First-principles data

La8PtS3Se4 in R-3m
functional: r²SCAN+rVV10
unscreened plasma energy of the conduction electrons: 2.45 eV
smallest principal Drude plasma energy ħω_p: 2.40 eV
lowest plasmon excitation energy: 11.53 eV
quasi-static Q_LSPR (−ε1/ε2) at 633 nm: 0.48
percentage of solar radiation absorbed by an opaque slab: 53 %
daylight transmission at 10 nm thickness: 73 %

Ca3Mg4 in P63/m
functional: r²SCAN
C_abs/V of a small sphere in water (400–700 nm): 39 μm²/μm³
C_abs/V of a small sphere in water (700–1350 nm): 2.8 μm²/μm³

CaNPSr2 in P4/mmm
functional: r²SCAN shifted to the HSE06 gap
computed onset energy in excess of the band gap Eg: 0.08 eV
threshold energy for direct absorption of 10 per micrometer: 2.42 eV
α at 589 nm (direct transitions only): 2.8 per μm
η_max of an ideal 0.5 μm thick solar cell (direct transitions only): 27.6 %

Ru5Ir in P-62m, 193Ir Mössbauer spectrum
functional: r²SCAN
Ir isomer shift relative to Ir metal: 1.10 mm/s

La3OSi2 in C2/c
functional: r²SCAN
ρ × λ (worst axis): 62.4 ×10⁻¹⁶ Ω m²

BiCm3Ru4O14 in C2
functional: r²SCAN
Cm 5f orbital occupancy per atom: 7.1
centroid of the occupied Cm 5f PDOS (VBM set to zero): -1.99 eV
4d orbital population per Ru atom (occupied states): 5.9
occupied Ru 4d band center relative to the valence band maximum: -3.53 eV
2p orbital population per O atom (occupied states): 4.8
occupied O 2p band center relative to the valence band maximum: -4.40 eV

CuNiFeTe3 in P21/m
functional: r²SCAN+rVV10
N(EF): 0.49 per eV per atom

B6Fe12Y in R-3m
functional: r²SCAN
heat of formation: -0.19 eV/atom

LaSc2Pt2 in I4/mmm
functional: r²SCAN
spectral extent of optical hyperbolicity: 0.00 eV
⟨ε2^inter⟩ (800–2500 nm): 33

AlPdZn2 in P4/mmm
functional: r²SCAN
imaginary part of the interband dielectric function at 3 eV: 9.6
imaginary part of the interband dielectric function at 5 eV: 8.3

PdPtZr4 in Cmmm
functional: r²SCAN
B0: 138 GPa

FeMg2Rh4Ti in P4/mmm
functional: r²SCAN
elastic modulus c11: 293 GPa
elastic modulus c12: 114 GPa
elastic modulus c13: 119 GPa
elastic modulus c33: 285 GPa
elastic modulus c44: 91.0 GPa
elastic modulus c66: 83.0 GPa